| Compound | Space group | System | Theory | Remark | Result | expt. |
|---|---|---|---|---|---|---|
| TiCuSn intermetallic | P6_3mc, #186 | start: r²SCAN | G0W0 from r²SCAN | - | G0W0 electron lifetime at 2 eV 2.1 fs; mean free path for inelastic scattering of 2 eV electrons at the G0W0 level 0.6 nm; G0W0 hole lifetime at 2 eV 6.2 fs; inelastic scattering length of holes at 2 eV in the G0W0 approximation 2.9 nm; mean free path for inelastic scattering of 5 eV electrons at the G0W0 level 0.7 nm | - |
| BaPbTi2O6 | P3m1 | - | HSE06 hybrid DFT | - | theoretical direct band gap 3.70 eV; bandgap calculated with spin–orbit coupling (SOC) 3.56 eV | - |
| AlLiGe2As4 | I-4, #82 | - | HSE06 hybrid DFT | - | theoretical direct band gap 1.49 eV | - |
| NaHoF4 (sodium holmium fluoride) | P-1, #2 | - | r²SCAN0 | 4f moments left out | total magnetic moment per atom 0.00 μ_B/atom | - |
| 2H-SiC | P63mc | temperature: 300, grain: 20 | r2SCAN meta-GGA | - | lattice contribution to the thermal conductivity at 300 K, maximized over direction (Boltzmann equation, r2SCAN functional) 501.66 W m-1 K-1; direction-averaged phonon thermal conductivity of the isotopically pure crystal at 300 K from the Boltzmann transport equation with r2SCAN 537.85 W m-1 K-1; 4-phonon to total scattering rate ratio for heat-carrying modes (phonon BTE, r2SCAN, 300 K) 1.2 %; mean free path above which phonons carry half of the heat at 300 K (Boltzmann transport, r²SCAN) 954.0 nm; r2SCAN-BTE κl ∥ a at 300 K 501.66 W m-1 K-1; lattice contribution to the thermal conductivity along b at 300 K (Boltzmann transport, r2SCAN meta-GGA) 501.66 W m-1 K-1 | SiC (α, P63mc): thermal conductivity 490 W/(m K) (in the basal plane) |
| LuZrCo4 intermetallic | F-43m, #216 | - | r2SCAN meta-GGA | - | mean linear thermal expansion coefficient at 300 K within the full quasi-harmonic approximation (r2SCAN) 10.3 10⁻⁶/K; proportion of the positive part of the thermal expansion coefficient α at 300 K cancelled by phonons with Grüneisen parameter γ < 0, from the r2SCAN functional 0.00 % | - |
| CoNi3 intermetallic | P6_3/mmc, #194 | - | OFR2 | - | crystallographic density Dx 9.34 g/cm^3; Fermi-level density of states 1.51 per eV per atom | - |
| GaRbCs2OS2 (100) | P2_1/c, #14 | - | r2SCAN meta-GGA | - | surface formation energy 0.31 J m⁻² | - |
| In2Si2O7 (indium disilicate) | P2_1/c, #14 | - | r²SCANh | - | theoretical energy band gap 4.54 eV | - |
| strontium mercury titanium oxide SrHg3Ti4O12 | R3, #146 | - | r²SCANh | without LO-TO splitting | highest Γ-point phonon frequency 760 cm⁻¹ | - |
| Pt3SeS2 | P4_2/mmc, #131 | temperature: 300 | r2SCAN meta-GGA | - | lattice contribution to the thermal conductivity at 300 K, maximized over direction (Boltzmann equation, r2SCAN functional) 48.92 W m-1 K-1; direction-averaged phonon thermal conductivity of the isotopically pure crystal at 300 K from the Boltzmann transport equation with r2SCAN 44.51 W m-1 K-1; 4-phonon to total scattering rate ratio for heat-carrying modes (phonon BTE, r2SCAN, 300 K) 7.1 %; mean free path above which phonons carry half of the heat at 300 K (Boltzmann transport, r²SCAN) 171.1 nm; r2SCAN-BTE κl ∥ a at 300 K 48.92 W m-1 K-1; lattice contribution to the thermal conductivity along b at 300 K (Boltzmann transport, r2SCAN meta-GGA) 48.92 W m-1 K-1 | - |
| tin oxide Sn5O9 | P2/m, #10 | - | r2SCAN meta-GGA | - | crystallographic density Dx 6.65 g/cm^3; decomposition energy (negative if stable) 22 meV per atom; cohesive energy Ec 4.77 eV/atom | - |
| AlIn7Li4Ge4Sb4 | R3m, #160 | - | r²SCAN+rVV10 | - | total magnetic moment per atom 0.00 μ_B/atom | - |
| Sr3SiO5 | P4/ncc | - | r²SCAN0 | without LO-TO splitting | highest Γ-point phonon frequency 1027 cm⁻¹ | - |
| WTe2O7 | Pmn2_1, #31 | - | r²SCAN+D4 | - | bulk elastic modulus 29 GPa | - |
| indium oxide In3O4 | Fd-3m, #227 | - | r2SCAN meta-GGA | - | 633 nm reflectivity contrast between light polarizations 0 points; avg. imaginary dielectric constant from band-to-band transitions (800–2500 nm) 2.0; average C_abs/V of a small sphere in water (λ = 700–1350 nm) 31.1 μm² per μm³; average C_abs/V of a small sphere in water (λ = 400–700 nm) 12.4 μm² per μm³ | - |